Simulation summary

Crystal; Space group; System; Theory; Result
M'-lutetium orthotantalate; -; -; PBE0; "calculated direct gap E_g,dir 6.779 eV; optical transition energy (median) 11.50 eV"
2H-TaSe2; P63/mmc; -3% uniaxial strain along [11-20]; HISS+SOC; DOS within ~0.2 eV of E_F 0.444 states/eV per atom
HfPd2In; P4/mmm, no. 123; -0.75% uniaxial strain along [100]; PBEsol; "DOS within ~0.2 eV of E_F 0.504 states/eV per atom; mean Fermi speed 4.135 10⁵ m/s; strain energy E_s 0.290 meV/atom; applied uniaxial stress (σ > 0 for tension) -0.598 GPa"
RbCdSbCl6; P312, no. 149; -; HSE06; calculated E_g 4.34 eV
In3PtAu2; P4/mmm, no. 123; -; LDA; calculated E_g 0.00 eV
TiSn2O6; P-31m, no. 162; -; PBEsol; "stiffness matrix element C33 247.4 GPa; stiffness matrix element C44 137.6 GPa; VRH Poisson's ratio 0.276; speed of sound (longitudinal, polycrystalline) 7.429 km/s; transverse wave speed c_T in a polycrystalline solid 4.135 km/s; θ_D from elastic constants 610.8 K"
NdY2O4Cl; P4/mmm; -; BEEF-vdW; ΔH_f -3.28 eV per atom
Hf3PtSe8; P1, no. 1; -; rev-vdW-DF2; average volume per atom 24.1 Å^3/atom
AgAuS; P1, no. 1; P1 order with 62% unlike pairs; rev-vdW-DF2; hole effective mass m_h* harmonically averaged over directions 0.378 m_0
2H delafossite YCuO2; -; -; vdW-DF-cx; calculated direct gap E_g,dir 2.750 eV
Pb2Ca2Sb2Se; I4/mmm, no. 139; -; PBEsol; ΔH_f -0.53 eV per atom
NbW3S4Se4; Imm2, no. 44; +3% uniaxial strain along [001]; HSE06+D3(BJ); calculated E_g 0.00 eV